DFT results

hexagonal GaN, Cd–vacancy complex (CdGa–VN), charge +1, spin 1/2, about Cs symmetry, nucleus: Ga with 3 N at 1.89 to 1.90 Å, 3.18 Å from the atom with the most spin, mean of 2 alike by PBEsol on HSE06 geometries (remark: this charge is never the stable one) => C<sub>Q</sub>(⁶⁹Ga) 77.4 MHz, Voronoi atomic spin population ρ 0.133 electrons
β-Ga<sub>2</sub>O<sub>3</sub> in No. 12, Zn–Zn complex (ZnGa–ZnGa), charge -1, spin 1/2, on the Ga site with 4 O at a mean 1.84 Å and the Ga site with 4 O at a mean 1.84 Å, about Cs symmetry, nucleus: Ga with 6 O at 1.93 to 2.08 Å, 1.97 Å from the atom with the most spin by DFT-HSE06 => C<sub>Q</sub>(⁶⁹Ga) 11.3 MHz, η 0.13, Voronoi atomic spin population ρ -0.006 electrons, s-projected spin magnetization within the atom's PAW sphere -0.004 electrons, p contribution to the site's PAW-sphere spin magnetisation -0.007 electrons, integrated d spin density inside the atomic PAW sphere 0.001 electrons